Calculated properties

We ran r²SCAN on Ag3KRb2Sb2 (space group R-3m, rhombohedral) (biaxially strained by +1% in the (10-10) plane) and found that its strain normal to the (10-10) plane is -1.103 %.
When CoRuSi (space group P4/nmm, tetragonal) is calculated with GGA-PBEsol, the lattice constant a is 3.509 Å, the lattice constant c is 5.806 Å, the density is 8.740 g/cm³ and the mean distance to the nearest neighbour is 2.312 Å.
When Na2O (disodium oxide) (space group Fd-3m, cubic) (biaxially strained by +1% in the (111) plane) is calculated with HSE, the theoretical smallest direct gap is 2.356 eV, the energy relative to the unstrained cell is 0.516 meV/atom and the mean in-plane stress, positive in tension is 0.205 GPa.
We ran optB88-vdW on V2Cu2Se3S3 (space group Pm, monoclinic) and found that its density of states within about 0.2 eV of the Fermi level is 0.589 states/eV per atom.
We ran HSE06+D3(BJ) on Zr2HfS3Se3 (space group R3, rhombohedral) (uniaxially strained by -1.5% along [11-20], zero transverse strain) and found that its theoretical smallest direct gap is 2.023 eV.
When Pd2TiZrSi2 (space group R3m, rhombohedral) (biaxially strained by +2.4% in the (11-20) plane) is calculated with r2SCAN-L, the hole mass (harmonic mean over directions) is 0.709 m_e, the median energy of the optical transitions is 2.493 eV, the energy relative to the unstrained cell is 14.30 meV/atom and the mean in-plane stress, positive in tension is 5.262 GPa.
When a 2D sheet of ReTiSe4 is calculated with r²SCAN, the theoretical band gap is 0.0 eV.
When ordered Sn0.5Si0.5O2 (space group Cc, monoclinic) is calculated with r²SCAN, the electron effective mass is 0.53 m_e.
When WOBr2I2 (space group P1, triclinic) is calculated with LDA, the electron effective mass is 0.41 m_e.
We ran BEEF-vdW on Ir2Mn (space group C2/m, monoclinic) (remark: not the ground state; doubtful) and found that its density of states within about 0.2 eV of the Fermi level is 1.046 states/eV per atom.
We ran EAM (force field) on Cu4Ag3Ni (space group Pmm2, orthorhombic) and found that its bulk modulus is 114 GPa.
When CoIrNi6 (space group P4/mmm, tetragonal) is calculated with WC, the magnetic moment is 0.8 μB/atom.
When AlZn2NaSe4 (space group I-42m, tetragonal) is calculated with GGA-PBEsol (remark: without LO-TO splitting), the highest zone-center phonon is 357 cm-1.
We ran HSE on NiBa2P2 (space group I4/mmm, tetragonal) and found that its largest spin moment on one atom is 1.204 μB.
We ran TPSS on Zn3SSe2 (space group P3m1) and found that its hole mass (harmonic mean over directions) is 0.360 m_e.
We ran MACE-MPA-0 (machine-learned potential) on W2Ru5Co (space group Amm2) (remark: without LO-TO splitting) and found that its highest zone-center phonon is 214 cm-1.
When ZrS2O6 (space group P-3m1, trigonal) is calculated with r2SCAN+D3(BJ), the theoretical smallest direct gap is 4.266 eV.
When BiAuF6 (space group Fm-3m, cubic) is calculated with vdW-DF3-opt1, the volume is 20 Å³/atom.
When PbFe (space group P6/mmm, hexagonal) (120° magnetic order) is calculated with AM05, the magnetic moment is 0.0 μB/atom.
When ScAg2NaCl6 (space group R3, rhombohedral) is calculated with MACE-MPA-0 (machine-learned potential), the elastic constant C44 is 6.88 GPa, the Poisson's ratio (Hill average) is 0.358, the longitudinal speed of sound in a polycrystal is 3.176 km/s, the transverse speed of sound in a polycrystal is 1.493 km/s and the elastic Debye temperature is 171.0 K.
We ran SCAN on MnRaTeO6 (space group P312, trigonal) (at a pressure of 2 GPa) and found that its magnetic moment is 0.3 μB/atom.
We ran HSEsol on Bi3Ca7O2 (space group I4/mmm, tetragonal) (biaxially strained by +0.8% in the (001) plane) and found that its volume is 25 Å³/atom.
We ran HSE on AuRbF6 (space group R-3, rhombohedral) (remark: doubtful) and found that its electron effective mass is 4.01 m_e.
When BaSrNb4O12 (SBN50) (space group P2/m, monoclinic) (biaxially strained by -2.4% in the (100) plane) is calculated with BEEF-vdW, the theoretical smallest direct gap is 3.365 eV. Experiment gives unstrained Ba0.5Sr0.5Nb2O6 (alloy, P4bm) a smallest direct gap of 4.4 eV (photoelectrolysis quantum efficiency).